{"formula": "gallium nitride", "case": "Ta in an interstitial position, overall spin moment 0 μB when the defect charge is +5, 1 μB when it is +4", "xc": "DFT-r2SCAN", "remark": "the same atoms are lower as another defect; an unsure charge correction; such barriers missed their lab check, and real ones can be far lower", "Eb (Marcus), electron capture, q = +5 [eV]": 0.76, "classical barrier to hole trapping by the defect in charge state +4, from configuration-coordinate curves [eV]": 0.11, "non-radiative hole-capture barrier by Marcus theory, starting from charge state +4 [eV]": 0.11}
{"formula": "4H-silicon carbide", "case": "defect pair of substitutional P on the C site and interstitial C, at the k site of the C sublattice, magnetization 1 μB (charge state +2) and 0 μB (charge state +1), metastable geometry in charge state +1", "xc": "HISS", "remark": "the pair isn't bound at some charges; other motions may carry the capture; such barriers missed their lab check, and real ones can be far lower", "Eb (Marcus), electron capture, q = +2 [eV]": 1.26}
{"formula": "beta-silicon nitride", "case": "defect pair of substitutional B on the Si site and a Si antisite on the N site, nitrogen site having 3 silicon neighbours, mean distance 1.73 Å, excess of spin-up over spin-down worth 0 μB at charge 0 and 1 μB at charge -1", "xc": "DFT-HSE06", "remark": "the same atoms are lower as another defect; one charge is never the lowest (negative U); such barriers missed their lab check, and real ones can be far lower", "Eb (Marcus), electron capture, q = 0 [eV]": 0.01}
{"formula": "theta-Al2O3", "sg": "C2/m", "case": "vacancy of Al, on the Al site with 4 O neighbours at a mean 1.77 Å, net spin 2 μB at charge -1 and 1 μB at charge -2, in a metastable form at charge -1", "xc": "DFT-HSE06", "remark": "such barriers missed their lab check, and real ones can be far lower", "non-radiative hole-capture barrier by Marcus theory, starting from charge state -2 [eV]": 0.01}
{"formula": "hafnium oxide", "sg": "Pca2_1", "case": "substitutional In on the Hf site, overall spin moment 1 μB when the defect charge is -2, 0 μB when it is -3", "xc": "DFT-r2SCAN", "remark": "one charge is never the lowest (negative U); the same atoms are lower as another defect; one vibration describes it poorly; from an extrapolated curve; such barriers missed their lab check, and real ones can be far lower", "Eb (Marcus), electron capture, q = -2 [eV]": 0.16, "non-radiative hole-capture barrier by Marcus theory, starting from charge state -3 [eV]": 1.76}
{"formula": "silicon", "case": "defect pair of a substitutional Al dopant and Cr in an interstitial position, overall spin moment 4 μB when the defect charge is +1, 5 μB when it is 0", "xc": "HISS", "remark": "the carrier changes its orbital on the way; such barriers missed their lab check, and real ones can be far lower", "non-radiative hole-capture barrier by Marcus theory, starting from charge state 0 [eV]": 0.35}
{"formula": "zinc-blende ZnS", "sg": "F-43m", "case": "substitutional Cr on the Zn site, overall spin moment 3 μB when the defect charge is +1, 4 μB when it is 0", "xc": "DFT-HSE06", "remark": "such barriers missed their lab check, and real ones can be far lower", "Eb (Marcus), electron capture, q = +1 [eV]": 2.25, "classical barrier to hole trapping by the defect in charge state 0, from configuration-coordinate curves [eV]": 0.10, "non-radiative hole-capture barrier by Marcus theory, starting from charge state 0 [eV]": 0.08}
{"formula": "monoclinic zirconia", "sg": "P2_1/c", "case": "substitutional C on the O site, oxygen site having 3 zirconium neighbours, mean distance 2.09 Å, excess of spin-up over spin-down worth 1 μB at charge +3 and 2 μB at charge +2", "xc": "HISS", "remark": "it has rearranged away from the named sites; one charge is never the lowest (negative U); the spin is unsure; the carrier changes its orbital on the way; one vibration describes it poorly; from an extrapolated curve; such barriers missed their lab check, and real ones can be far lower", "Eb (Marcus), electron capture, q = +3 [eV]": 0.02}
{"formula": "disilicon dinitride oxide", "sg": "Cmc2_1", "case": "substitutional B on the Si site, overall spin moment 1 μB when the defect charge is 0, 0 μB when it is -1", "xc": "HISS", "remark": "such barriers missed their lab check, and real ones can be far lower", "non-radiative hole-capture barrier by Marcus theory, starting from charge state -1 [eV]": 0.03}
{"formula": "hexagonal boron nitride", "case": "substitutional Si on the B site, overall spin moment 0 μB when the defect charge is +1, 1 μB when it is 0", "xc": "HISS", "remark": "other motions may carry the capture; one vibration describes it poorly; from an extrapolated curve; such barriers missed their lab check, and real ones can be far lower", "non-radiative hole-capture barrier by Marcus theory, starting from charge state 0 [eV]": 0.31}
{"formula": "α-quartz silica", "case": "defect pair of substitutional N on the O site and Li in an interstitial position, total magnetization (μB): 1 for q = -1, 0 for q = -2, metastable minimum for q = -2", "xc": "DFT-r2SCAN", "remark": "one charge is never the lowest (negative U); the pair isn't bound at some charges; one vibration describes it poorly; from an extrapolated curve; such barriers missed their lab check, and real ones can be far lower", "Eb (Marcus), electron capture, q = -1 [eV]": 0.42, "non-radiative hole-capture barrier by Marcus theory, starting from charge state -2 [eV]": 2.01}
{"formula": "β-Ga2O3", "sg": "C2/m", "case": "Ta on Ga's site, on the Ga site with 6 O neighbours at a mean 2.00 Å, net spin 0 μB at charge +2 and 1 μB at charge +1", "xc": "DFT-r2SCAN", "remark": "one charge would lose its carrier to a band; the host also self-traps holes; from an extrapolated curve; such barriers missed their lab check, and real ones can be far lower", "non-radiative hole-capture barrier by Marcus theory, starting from charge state +1 [eV]": 1.37}
{"formula": "anatase (titanium dioxide)", "case": "substitutional Cr on the Ti site, overall spin moment 2 μB when the defect charge is +2, 1 μB when it is +1", "xc": "HISS", "remark": "the same atoms are lower as another defect; the spin is unsure; other motions may carry the capture; such barriers missed their lab check, and real ones can be far lower", "Eb (Marcus), electron capture, q = +2 [eV]": 0.47}
{"formula": "cassiterite (tin dioxide)", "case": "substitutional P on the O site, total magnetization (μB): 0 for q = +7, 1 for q = +6, metastable minimum for q = +6", "xc": "HISS", "remark": "it has rearranged away from the named sites; one charge is never the lowest (negative U); an unsure charge correction; from an extrapolated curve; such barriers missed their lab check, and real ones can be far lower", "Eb (Marcus), electron capture, q = +7 [eV]": 0.16, "non-radiative hole-capture barrier by Marcus theory, starting from charge state +6 [eV]": 0.38}